hexagonal InAlO3 (indium aluminum oxide) in P6_3/mmc, No. 194, +2% biaxial strain parallel to (10-10) by DFT-r2SCAN → energy relative to the unstrained cell 8.559 meV/atom, mean in-plane stress, positive in tension 6.212 GPa